First-principles data

The (100) surface of TaCoNi2 [I-4m2] (9.1 Å film) was studied in HSE06 (remark: doubtful: it includes the strain energy of another functional's geometry), where its surface energy per unit area equals 3.02 J m-2.
Within PBEsol, the (110) surface of InAu2Sb [No. 123] (8.4 Å film) is found to have a surface energy per unit area of 0.46 J m-2.
Within r²SCAN, the (110) surface of TiRh8 [No. 139] (5.7 Å film) is found to have a surface energy per unit area of 2.40 J m-2.
The (001) surface of Au2Al [I41/amd] (17.1 Å film) was studied in LDA (remark: doubtful: it includes the strain energy of another functional's geometry), where its surface energy per unit area equals 0.79 J m-2.
Within r2SCAN+SOC, the (001) surface of W2Mo [No. 139] (9.4 Å film) is found to have a surface energy per unit area of 4.37 J m-2.
Within r²SCAN, the (11-20) surface of ZrTa2NbN4 [P-6m2] (7.5 Å film) is found to have a surface energy per unit area of 2.65 J m-2.
The (001) surface of Sr3Si2As4 [C2/c] (12.4 Å film) was studied in mBEEF (remark: doubtful: it includes the strain energy of another functional's geometry), where its surface energy per unit area equals 0.43 J m-2.
The (110) surface of VRhSb [F-43m] (6.4 Å film) was studied in HSE06 (remark: doubtful: it includes the strain energy of another functional's geometry), where its surface energy per unit area equals 1.15 J m-2.
Within HSE06, the (100) surface of GdCuGa3 [No. 107] (6.1 Å film) (remark: doubtful: it includes the strain energy of another functional's geometry) is found to have a surface energy per unit area of 1.18 J m-2.
Within HSE12s, the (100) surface of SrIrCoB2 [No. 119] (7.5 Å film) (remark: doubtful: it includes the strain energy of another functional's geometry) is found to have a surface energy per unit area of 2.11 J m-2.
The (010) surface of LaPd8In2 [P-1] (18.5 Å film) was studied in PBEsol, where its surface energy per unit area equals 1.44 J m-2.
The (101) surface of Ir3Si [No. 140] (10.9 Å film) was studied in r2SCAN+SOC (remark: doubtful: it includes the strain energy of another functional's geometry), where its surface energy per unit area equals 2.40 J m-2.
Within PET-MAD-S 1.6 (machine-learned potential), the (110) surface of Ra2CaSeO6 [No. 225] (5.9 Å film) is found to have a surface energy per unit area of 1.37 J m-2.
The (100) surface of CrB-type zirconium monosilicide (11.2 Å film) was studied in PBEsol, where its surface energy per unit area equals 2.56 J m-2.
Within PBEsol, the (11-20) surface of LaAlSi2 [P-3m1] (10.4 Å film) is found to have a surface energy per unit area of 1.06 J m-2.
The (001) surface of Nb3Ga2C [No. 213] (5.3 Å film) was studied in WC (remark: doubtful: it includes the strain energy of another functional's geometry), where its surface energy per unit area equals 2.61 J m-2.
The (11-20) surface of ordered Mg0.25Cd0.5Zn0.25S [No. 160] (10.0 Å film) was studied in BLYP (remark: doubtful: it includes the strain energy of another functional's geometry), where its surface energy per unit area equals 0.29 J m-2.
The (100) surface of Y5PtS4 [No. 139] (3.9 Å film) was studied in PBEsol, where its surface energy per unit area equals 1.24 J m-2.
Within r²SCAN, the (100) surface of Si2C [I-4m2] (4.9 Å film) is found to have a surface energy per unit area of 1.86 J m-2.
The (010) surface of K2Li2HfSe4 [No. 12] (4.0 Å film) was studied in r²SCAN, where its surface energy per unit area equals 0.29 J m-2.
Within HSE06, the (10-10) surface of Sc6IrAs2 [No. 189] (12.6 Å film) (remark: doubtful: it includes the strain energy of another functional's geometry) is found to have a surface energy per unit area of 0.85 J m-2.
Within PBEsol, the (111) surface of antifluorite dimagnesium carbide (12.5 Å film) is found to have a surface energy per unit area of 0.96 J m-2.
The (100) surface of Au2Cu2SnSb [No. 107] (6.2 Å film) was studied in r²SCAN, where its surface energy per unit area equals 0.80 J m-2.
The (010) surface of RhNiCu2 [No. 12] (3.8 Å film) was studied in SevenNet-l3i5 (machine-learned potential), where its surface energy per unit area equals 1.87 J m-2.
The (110) surface of Ti2CoPd [P4/mmm] (9.9 Å film) was studied in LDA (remark: doubtful: it includes the strain energy of another functional's geometry), where its surface energy per unit area equals 2.13 J m-2.
Within HSE06, the (11-20) surface of PtCoGe [No. 156] (8.1 Å film) (remark: doubtful: it includes the strain energy of another functional's geometry) is found to have a surface energy per unit area of 0.69 J m-2.
The (100) surface of ordered In0.6Ga0.4As0.4Sb0.6 [No. 119] (6.6 Å film) was studied in HISS (remark: doubtful: it includes the strain energy of another functional's geometry), where its surface energy per unit area equals 0.58 J m-2.
Within PBEsol, the (10-10) surface of MnCoGe [No. 189] (21.0 Å film) is found to have a surface energy per unit area of 2.24 J m-2.
The (001) surface of Ba2NiO4 [No. 139] (19.3 Å film) was studied in PBEsol, where its surface energy per unit area equals 0.28 J m-2.
The (110) surface of ordered In0.5Al0.5P [No. 122] (8.0 Å film) was studied in vdW-DF-cx (remark: doubtful: it includes the strain energy of another functional's geometry), where its surface energy per unit area equals 0.94 J m-2.
The (10-10) surface of MgYNi2Ga2 [P-3m1] (3.6 Å film) was studied in r²SCAN, where its surface energy per unit area equals 1.74 J m-2.
The (100) surface of CaPb4S5 [No. 71] (8.3 Å film) was studied in HSEsol (remark: doubtful: it includes the strain energy of another functional's geometry), where its surface energy per unit area equals 0.44 J m-2.